electron-impact fragmentation of GaH(PH3) gas into the cation Ga(PH3)⁺ and the atomic anion H⁻
functional: r2SCAN-D4//ωB97X-D3(BJ)
remark: not checked against measurements
minimum energy thermochemically required for the reaction at 0 K: 7.58 eV

gas-phase ion-pair formation e⁻ + MoMeF5 → MoF5⁻ + CH3⁺ + e⁻
functional: r2SCAN-D4//ωB97X-D3(BJ)
remark: not checked against measurements
minimum energy thermochemically required for the reaction at 0 K: 8.49 eV

dissociative electron capture by gaseous CH2=CHCN to yield CHCHCN and H⁻, parent molecule: acrylonitrile
functional: B2GP-PLYP-D3(BJ)//ωB97X-D3(BJ)
remark: not checked against measurements
minimum energy thermochemically required for the reaction at 0 K: 4.28 eV

gas-phase EI fragmentation pathway AsCl3 + e⁻ → AsCl2 + Cl⁺ + 2e⁻
functional: CCSD(T)//ωB97X-D3(BJ)
remark: not checked against measurements
minimum energy thermochemically required for the reaction at 0 K: 16.02 eV

dissociative electron attachment to gas-phase SbCl2(NCO) producing SbCl2⁻ and NCO
functional: B2GP-PLYP-D3(BJ)//ωB97X-D3(BJ)
remark: not checked against measurements; a ground state's spin is unsure
minimum energy thermochemically required for the reaction at 0 K: 1.64 eV

gas-phase dissociative ionization e⁻ + Mn(MeCp)(CO)2 → Mn(CO)2 + MeCp⁺ + 2 e⁻
functional: ωB97M-V//ωB97X-D3(BJ)
remark: not checked against measurements; a ground state's spin is unsure
minimum energy thermochemically required for the reaction at 0 K: 11.71 eV

gas-phase dissociative ionization e⁻ + GaMe(OMe) → GaMe⁺ + OCH3 + 2 e⁻
functional: CCSD(T)//ωB97X-D3(BJ)
remark: not checked against measurements
minimum energy thermochemically required for the reaction at 0 K: 10.23 eV

gas-phase electron-impact dissociative ionization e + BH(OH2) → BH⁺ + H2O + 2e
functional: CCSD(T)//ωB97X-D3(BJ)
remark: not checked against measurements; a structure keeps a stray imaginary mode; the neutral has a lower form
minimum energy thermochemically required for the reaction at 0 K: 9.99 eV

the gas-phase dissociative electron attachment e⁻ + TaO(OMe)2 → Ta(OMe)2 + O⁻
functional: B2GP-PLYP-D3(BJ)//ωB97X-D3(BJ)
remark: not checked against measurements; a ground state's spin is unsure
minimum energy thermochemically required for the reaction at 0 K: 6.42 eV

dissociative ionization of gas-phase CHClI2 by electron impact to give CHClI⁺ + I + 2e⁻
functional: PBE0-D3(BJ)//ωB97X-D3(BJ)
minimum energy thermochemically required for the reaction at 0 K: 9.87 eV

the gas-phase dissociative ionization e⁻ + BCl2(OtBu) → BCl2 + OtBu⁺ (rearranged) + 2 e⁻
functional: r2SCAN-D4//ωB97X-D3(BJ)
remark: not checked against measurements
minimum energy thermochemically required for the reaction at 0 K: 11.38 eV

gas-phase ion-pair formation e⁻ + SbH2(SiMe3) → SbH2⁻ + SiMe3⁺ + e⁻
functional: B2GP-PLYP-D3(BJ)//ωB97X-D3(BJ)
remark: not checked against measurements
minimum energy thermochemically required for the reaction at 0 K: 7.53 eV

the gas-phase ion-pair formation e⁻ + SbFCl2 → SbCl2⁺ + F⁻ + e⁻
functional: CCSD(T)//ωB97X-D3(BJ)
remark: not checked against measurements
minimum energy thermochemically required for the reaction at 0 K: 9.63 eV

the gas-phase dissociative ionization e⁻ + AgCl(CO) → AgCl⁺ + CO + 2 e⁻
functional: B2GP-PLYP-D3(BJ)//ωB97X-D3(BJ)
remark: not checked against measurements
minimum energy thermochemically required for the reaction at 0 K: 11.03 eV

gas-phase dissociative ionization e⁻ + InMe(vinyl) → InMe⁺ + C2H3 + 2 e⁻
functional: B2GP-PLYP-D3(BJ)//ωB97X-D3(BJ)
remark: not checked against measurements
minimum energy thermochemically required for the reaction at 0 K: 8.74 eV

electron-attachment-induced cleavage of vapor-phase WOCl4 into neutral WCl4 and the atomic oxygen anion
functional: B2GP-PLYP-D3(BJ)//ωB97X-D3(BJ)
remark: not checked against measurements
minimum energy thermochemically required for the reaction at 0 K: 5.02 eV

F-loss channel forming AlFBr⁻ in DEA to gaseous AlF2Br
functional: PBE0-D3(BJ)//ωB97X-D3(BJ)
remark: not checked against measurements
minimum energy thermochemically required for the reaction at 0 K: 4.12 eV

gas-phase ion-pair formation e⁻ + Si(NMe2)3(OH) → Si(NMe2)3⁺ + OH⁻ + e⁻
functional: ωB97M-V//ωB97X-D3(BJ)
remark: not checked against measurements
minimum energy thermochemically required for the reaction at 0 K: 8.87 eV

gas-phase dissociative ionization e⁻ + Ta(NtBu)(NH2) → Ta(NH2)⁺ + NtBu + 2 e⁻
functional: PBE0-D3(BJ)//ωB97X-D3(BJ)
remark: not checked against measurements; a ground state's spin is unsure
minimum energy thermochemically required for the reaction at 0 K: 12.56 eV

the gas-phase dissociative ionization e⁻ + SF4Cl → SF3Cl⁺ (as loosely held pieces) + F + 2 e⁻
functional: ωB97M-V//ωB97X-D3(BJ)
remark: not checked against measurements
minimum energy thermochemically required for the reaction at 0 K: 12.19 eV

gas-phase ion-pair formation e⁻ + ZnEt(OEt) → Zn(OEt)⁻ + C2H5⁺ + e⁻
functional: CCSD(T)//ωB97X-D3(BJ)
remark: not checked against measurements
minimum energy thermochemically required for the reaction at 0 K: 9.45 eV

electron-attachment-induced cleavage of vapor-phase HfClBr2 into neutral HfBr2 and the atomic chlorine anion
functional: ωB97M-V//ωB97X-D3(BJ)
remark: not checked against measurements; spin-contaminated
minimum energy thermochemically required for the reaction at 0 K: 1.46 eV

gas-phase EI fragmentation pathway POBr2 + e⁻ → PBr2 + O⁺ + 2e⁻
functional: CCSD(T)//ωB97X-D3(BJ)
remark: not checked against measurements
minimum energy thermochemically required for the reaction at 0 K: 18.30 eV

gas-phase dissociative ionization e⁻ + OEt → C2H5 + O⁺ + 2 e⁻, parent molecule: ethoxyl radical
functional: PBE0-D3(BJ)//ωB97X-D3(BJ)
remark: not checked against measurements; a structure keeps a stray imaginary mode
minimum energy thermochemically required for the reaction at 0 K: 17.82 eV

gas-phase dissociative ionization e⁻ + Ru(allyl)(CO)2 → Ru(allyl)(CO) + CO⁺ + 2 e⁻
functional: PBE0-D3(BJ)//ωB97X-D3(BJ)
remark: not checked against measurements
minimum energy thermochemically required for the reaction at 0 K: 16.15 eV

gas-phase dissociative ionization e⁻ + CF3C≡CF → CF3CC⁺ (rearranged) + F + 2 e⁻, parent molecule: tetrafluoropropyne
functional: PBE0-D3(BJ)//ωB97X-D3(BJ)
minimum energy thermochemically required for the reaction at 0 K: 15.71 eV

gas-phase ion-pair formation e⁻ + SiH2(NEt2)2 → SiH(NEt2)2⁺ + H⁻ + e⁻
functional: r2SCAN-D4//ωB97X-D3(BJ)
remark: not checked against measurements
minimum energy thermochemically required for the reaction at 0 K: 8.32 eV

electron-impact fragmentation of ZrHCl gas into the cation ZrH⁺ and the atomic anion Cl⁻
functional: r2SCAN-D4//ωB97X-D3(BJ)
remark: not checked against measurements
minimum energy thermochemically required for the reaction at 0 K: 8.40 eV

gas-phase dissociative electron attachment e⁻ + Mg(NHMe)2 → Mg(NHMe) + NHMe⁻
functional: r2SCAN-D4//ωB97X-D3(BJ)
remark: not checked against measurements
minimum energy thermochemically required for the reaction at 0 K: 2.62 eV

gas-phase ion-pair formation e⁻ + Si(NsBu2) → Si⁻ + NsBu2⁺ (rearranged) + e⁻
functional: PBE0-D3(BJ)//ωB97X-D3(BJ)
remark: not checked against measurements
minimum energy thermochemically required for the reaction at 0 K: 6.84 eV

electron-impact fragmentation of IrOCl2 gas into the cation IrOCl⁺ and the atomic anion Cl⁻
functional: ωB97M-V//ωB97X-D3(BJ)
remark: not checked against measurements
minimum energy thermochemically required for the reaction at 0 K: 9.47 eV

the gas-phase dissociative electron attachment e⁻ + MgMe(NH2) → Mg(NH2)⁻ + CH3
functional: PBE0-D3(BJ)//ωB97X-D3(BJ)
remark: not checked against measurements
minimum energy thermochemically required for the reaction at 0 K: 1.60 eV